Cs2ZnGe4S10 (I-4) was studied in HSE06, where its formation energy from the elements equals -0.7 eV atom⁻¹. V2Mn2C3 (R-3m) was studied in r2SCAN, where its shear modulus of elasticity equals 151 GPa and its Young modulus equals 372 GPa. Within r²SCAN+rVV10, CoGaSe3 (P1) is found to have a formation energy from the elements of -0.5 eV atom⁻¹. MgInN (P-3m1) was studied in r2SCAN, where its mass per unit volume equals 5.29 g/cm³, its energy relative to the most stable decomposition products equals 136 meV/atom, its cohesive energy (E_coh) equals 3.36 eV atom⁻¹ and its density of states at the Fermi level equals 0.07 per eV per atom. Within r2SCAN, niobium dinitride (C2/m) is found to have a formation energy from the elements of -0.8 eV atom⁻¹. Within r2SCAN, BiRuO4 (P21/c) is found to have a formation energy from the elements of -1.2 eV atom⁻¹. Within r²SCAN+rVV10, Th2OsTe (R-3m) is found to have a mass per unit volume of 11.25 g/cm³, an energy relative to the most stable decomposition products of -46 meV/atom, a cohesive energy (E_coh) of 6.89 eV atom⁻¹ and a density of states at the Fermi level of 0.30 per eV per atom. Within r2SCAN, the (150) surface of LaFe5P3 (Cmcm) is found to have an E_vac − E_F of 4.1 eV. Gd2NiMnO6 double perovskite was studied in r²SCAN+U, where its mass per unit volume equals 7.84 g/cm³ and its energy relative to the most stable decomposition products equals -48 meV/atom. Within r2SCAN, Mn4Ir2Si (Pmmm) is found to have a largest local moment of 3.65 μB, a μ_0M_s of 0.00 T, an unsigned degree of spin polarisation at E_F of 0.00 % and a magnetic energy difference ΔE = E_other − E_FM (lowest-energy other order) of -198 meV per magnetic atom. Within r²SCAN+rVV10, VSeS (P63mc) is found to have a mass per unit volume of 4.69 g/cm³, an energy relative to the most stable decomposition products of 38 meV/atom and a cohesive energy (E_coh) of 4.52 eV atom⁻¹. Within r2SCAN, Cr5B (P-3m1) is found to have a V/N of 11 Å^3/atom. Within r²SCAN+rVV10, LaLuTe3 (Fddd) is found to have a net magnetization of 0.0 Bohr magnetons per atom. CuHg (Pm-3m) was studied in r²SCAN+rVV10, where its mass per unit volume equals 13.85 g/cm³, its cohesive energy (E_coh) equals 2.28 eV atom⁻¹ and its density of states at the Fermi level equals 0.247 per eV per atom. Within r²SCAN+U, K2Mn7Fe4O20(OH)2 (Cm) is found to have a computed bandgap of 1.4 eV. AlMo5O9 (P2/c) was studied in r²SCAN+U, where its bulk elastic modulus equals 205 GPa. Within r²SCAN+rVV10, ordered CuTe0.2S0.8 (R-3m) is found to have a mass per unit volume of 5.33 g/cm³, an energy relative to the most stable decomposition products of 18 meV/atom, a cohesive energy (E_coh) of 3.78 eV atom⁻¹ and a density of states at the Fermi level of 0.52 per eV per atom. Ba2Co6Pt3O14 (R-3m) was studied in r²SCAN+U, where its largest local moment equals 2.61 μB, its μ_0M_s equals 0.00 T and its magnetic energy difference ΔE = E_other − E_FM (lowest-energy other order) equals -26.8 meV per magnetic atom. Within r²SCAN+rVV10, FePdSnGeS4 (P-1) (non-spin-polarized) is found to have a mass per unit volume of 5.37 g/cm³, a cohesive energy (E_coh) of 3.90 eV atom⁻¹ and a density of states at the Fermi level of 0.432 per eV per atom. zavaritskite (bismuth oxyfluoride) (P4/nmm) was studied in the RPA on two polymorphs, where its change in the energy above the starting phase on going from DFT to RPA equals 0.0 meV/atom and its RPA energy relative to the starting structure equals 0.0 meV/atom. Within r2SCAN, MnIrSi (Pnma) is found to have a formation energy from the elements of -0.7 eV atom⁻¹. Within r²SCAN+rVV10, Ag5PO4 (P-1) is found to have a formation energy from the elements of -1.0 eV atom⁻¹. Within r2SCAN, rhenium dinitride (P21/c) is found to have a formation energy from the elements of 0.0 eV atom⁻¹. Within r²SCAN+rVV10, PdCrSe3 (R-3) is found to have a formation energy from the elements of -0.5 eV atom⁻¹.